DFT results

Crystal  Space group  Case  Theory  Remark  Result
TaC  Fm-3m  dissolved V, rich limits set by the pure elements or spontaneous vacancies, ignoring other compounds  r²SCAN  not checked against measurements  equilibrium interstitial diffusion activation energy Q in the Ta-rich limit, measured from its lowest-energy site 9.17 eV; equilibrium interstitial diffusion activation energy Q in the C-rich limit, measured from its lowest-energy site 9.80 eV
B out-diffusion at the (111) face of ferromagnetic nickel  -  2.1 × 10¹⁴ B atoms/cm², migration from the most favorable site 2.15–4.3 Å deep to the most favorable one no deeper than 2.15 Å  r2SCAN+rVV10 on rescaled rev-vdW-DF2 geometries  not checked against measurements  overall activation energy (no ZPE) 1.59 eV
amorphous gallium-zinc oxide (2:1 Ga:Zn)  -  O atom (bonded to 3 Ga; 3.22 Å from the defect) at interstitial H (charge -1; as a hydroxyl; nearest metals Ga at 2.3 Å, Zn at 2.5 Å, Ga at 2.7 Å, Zn at 2.8 Å and Ga at 2.9 Å)  LAK on r2SCAN geometries  such values missed their lab check; a learned potential made the glass; metals trap two of the electrons  ¹⁷O NMR quadrupolar coupling parameter C_Q 5.07 MHz
amorphous indium-zinc oxide (1:2 In:Zn)  -  Zn atom (bonded to 4 O at 1.96 to 2.07 Å), sample 7, generated by quenching, no defect introduced  LAK on r2SCAN geometries  such values missed their lab check; a learned potential made the glass  ⁶⁷Zn quadrupolar coupling constant C_Q 43.9 MHz
pristine IrO2(110) surface  -  etch step *Ir + *OH + HF(g) → *Ir-F + H2O(g) (HF turning OH into H2O; once the site has reacted with 1 HF), simulation cell with a 1.20 nm² cross-section parallel to the surface  RPBE//r2SCAN+rVV10  not checked against measurements  binding energy of the reactant on the surface before reaction (negative if bound) -0.52 eV; overall reaction energy at the most favorable site found, separated reactants to separated products 0.34 eV
wurtzite aluminum nitride  P63mc  hafnium-nitrogen pair (Hf_Al–N_i), ground-state configuration in each charge state  HSE  not checked against measurements  V_rel (q = 0) 17.0 Å³; slope of the defect formation energy versus biaxial strain in the (001) plane (tensile positive) for charge state 0 -500 meV/%; rate of change of the formation energy with uniaxial-stress tensile strain along [100], q = 0, lowest value over orientations -182 meV/%; strain derivative of the defect formation energy for uniaxial stress along [100] (tensile strain positive), charge state 0, maximum over defect orientations -175 meV/%
alpha-quartz silicon dioxide  -  carbon-zirconium pair (C_Si–Zr_Si), charge +1, spin 1/2, about C1 symmetry, nucleus: Si with 4 O at 1.60 to 1.68 Å, 1.68 Å from the atom with the most spin  HSE  -  atomic spin population (Voronoi partitioning) -0.007 electrons; s contribution to the site's PAW-sphere spin magnetisation -0.004 electrons; l = 1 component of the spin population in the atom's PAW sphere -0.010 electrons; d-projected spin magnetization within the atom's PAW sphere 0.001 electrons
tetragonal SrTiO3(001) surface with TiO2 termination, bare to begin with, plus 5.0 adsorbed HCl per nm²  -  simulation cell with a 1.21 nm² cross-section parallel to the surface  r2SCAN+rVV10  a rebuilt layer, which a real surface needn't reach  pre-modification mean Bader charge, lifted surface O bonded to 2 added H -1.25 e; mean Bader charge of lifted surface O bonded to 2 H from the added atoms, after modification -1.22 e; O–Ti bond length before modification, averaged over the intact back bonds of raised surface O bonded to 2 added H 1.863 Å; average length of the remaining back bonds to Ti on the modified surface, for lifted surface O binding 2 added H 2.130 Å
monoclinic (P21/c) ZrO2 with Si on 3.12% of the cation sites and Ti on 3.12% of the cation sites  -  stress-free, one quasi-random Zr30SiTiO64 cell  r2SCAN+rVV10  not checked against measurements  mean optical dielectric constant 4.86
F-doped rutile GeO2 (P42/mnm) with 1.04% of the O sites substituted (7.5×10²⁰ cm⁻³)  -  neutral dopants on a regular lattice, r2SCAN cell of the dopant-free crystal, SOC off  LAK on r2SCAN geometries  the same calculation in HSE06 missed its lab check  Burstein–Moss shift of the undoped host at the same electron concentration in the rigid-band approximation 1.024 eV; optical mass for the same number of electrons added to the frozen bands of the undoped host 0.415 m₀; rigid-band unscreened plasma energy of the pristine host at equal electron density 1.57 eV
N on Si's site near the interface of pseudomorphic Si0.75Ge0.25 on Si(001)  -  3.7 Å into Si from interface 1, 4-fold Si-coordinated site  HSE  one site in one model; shallow levels aren't counted  equilibrium charge state with E_F = E_VBM of Si0.75Ge0.25 1 e; q (E_F at Si0.75Ge0.25 CBM) -1 e
short-circuited TiN(111)/ZrO2(001)/TiN(111) capacitor with a polar Pca2_1 film and Ti-terminated electrodes  -  8 cation planes thick, rock-salt TiN strained to fit the film, abrupt single-domain model, polarization counted from cubic fluorite, with 1/2 F added for each outermost cation at its top interface, polarized toward the top interface, planes counted from the interface that the polarization points away from  r2SCAN+rVV10  not checked against measurements  layer-resolved density of states at E_F for cation layer 7 0.028 per eV per cation; layer-resolved density of states at E_F for cation layer 8 0.18 per eV per cation
amorphous Ga-Zn oxide (Ga:Zn = 5:1)  -  Ga atom (neighbours O at 1.80, 1.81 and 1.87 Å; H at 1.67 Å; nearest metal Ga at 2.76 Å; 1.67 Å from the defect) at an O vacancy holding one H (charge +1; as H on metal; the missing O was bonded to 3 Ga; nearest metals Ga at 1.7 Å, Ga at 1.8 Å, Ga at 2.6 Å, Ga at 3.3 Å and Ga at 3.4 Å)  r²SCAN  such values missed their lab check; a learned potential made the glass; includes a lasting rearrangement of the glass  ⁷¹Ga quadrupole coupling constant (C_Q) -19.2 MHz; quadrupole asymmetry parameter η 0.48
amorphous indium-gallium oxide (1:2 In:Ga)  -  O atom (bonded to 3 In and 1 Ga; 3.05 Å from the defect) at interstitial H (charge +1; as a hydroxyl; nearest metals In at 2.5 Å, In at 2.5 Å, In at 2.7 Å, Ga at 2.7 Å and Ga at 2.7 Å)  r²SCAN  not checked against measurements; a learned potential made the glass; without the cell's charged background, about 0.2 eV higher per unit of positive charge; with the core hole its sign may differ  O 1s binding energy shift without final-state effects, relative to the O average in the defect-free film 0.11 eV; O 1s BE shift (initial state only, same atom, defective minus pristine) 0.09 eV
hexagonal lanthana  P-3m1  substitutional carbon impurity at the lanthanum site (C_La), net magnetization 1 μB (q = +2), 0 μB (q = +1)  HISS  the same atoms are lower as another defect; the host also self-traps holes; such values missed their lab check  E_abs for hole photoemission to the valence band from q = +2 (vertical) 2.53 eV
amorphous form of In2O3  -  O atom (bonded to 4 In; 3.30 Å from the defect) at an O vacancy with one H 3.8 Å away (charge -1; as H on metal; the missing O was bonded to 3 In; the metals nearest to the vacant site are In at 1.8 Å, In at 1.9 Å, In at 2.2 Å, In at 3.5 Å and In at 3.5 Å)  r²SCAN  such values missed their lab check; a learned potential made the glass; it may ionize in a larger cell; metals trap two of the electrons, and in HSE06 such forms are almost never as stable as charge +1  ¹⁷O NMR quadrupolar coupling parameter C_Q 2.50 MHz; quadrupole asymmetry parameter η 0.66